Calculated properties

We ran r2SCAN+U+rVV10 on KMnAsCl6 (P312) and found that its electron density of states mass is 2.5 m_e, its effective density of conduction states at 300 K is 1e+20 per cm³, its distance to the next conduction band of its spin is 0.03 eV, its hole mass is 26 m_e, its hole density of states mass is 19 m_e and its effective density of valence states at 300 K is 2e+21 per cm³. When Sr2CdZnO2Se2 (P3m1) is calculated with r2SCAN meta-GGA, the electron density of states mass is 0.23 m_e, the effective density of conduction states at 300 K is 2.7e+18 per cm³, the distance to the next conduction band is 0.72 eV, the hole mass is 1.0 m_e, the hole density of states mass is 2.3 m_e and the effective density of valence states at 300 K is 8.9e+19 per cm³. We ran r2SCAN+rVV10 on YSbS3 (P21/m) and found that its electron density of states mass is 1.7 m_e, its effective density of conduction states at 300 K is 5.5e+19 per cm³, its distance to the next conduction band is 0.58 eV, its hole mass is 0.74 m_e, its hole density of states mass is 0.85 m_e and its effective density of valence states at 300 K is 2e+19 per cm³. We ran r2SCAN meta-GGA on Y2CuTiS5 (Cmc21) and found that its electron density of states mass is 7.5 m_e, its effective density of conduction states at 300 K is 5.2e+20 per cm³, its distance to the next conduction band of its spin is 0.00 eV, its hole mass is 3.1 m_e, its hole density of states mass is 7.6 m_e and its effective density of valence states at 300 K is 5.3e+20 per cm³. We ran r2SCAN+rVV10 on RbKFe2S4 (C2) and found that its electron density of states mass is 5.0 m_e, its effective density of conduction states at 300 K is 2.8e+20 per cm³, its distance to the next conduction band of its spin is 0.04 eV, its distance to the conduction bottom of the other spin is 0.00 eV, its hole mass is 1.3 m_e and its hole density of states mass is 1.8 m_e. We ran r2SCAN meta-GGA on Na3AlCr2Se6 (C2/m) and found that its electron density of states mass is 2.3 m_e, its effective density of conduction states at 300 K is 8.9e+19 per cm³, its distance to the next conduction band of its spin is 0.09 eV, its distance to the conduction bottom of the other spin is 0.49 eV, its hole mass is 1.2 m_e and its hole density of states mass is 1.6 m_e. We ran r2SCAN+rVV10 on FrNaCdSe2 (I-4m2) and found that its electron density of states mass is 0.19 m_e, its effective density of conduction states at 300 K is 2.1e+18 per cm³, its distance to the next conduction band is 1.95 eV, its hole mass is 1.2 m_e, its hole density of states mass is 1.4 m_e and its effective density of valence states at 300 K is 4.3e+19 per cm³. When LaVF6 (Fm-3m) is calculated with r2SCAN+U, the electron density of states mass is 3.7 m_e, the effective density of conduction states at 300 K is 1.8e+20 per cm³, the distance to the next conduction band of its spin is 2.04 eV, the distance to the conduction bottom of the other spin is 1.20 eV, the hole mass is 20 m_e and the hole density of states mass is 17 m_e.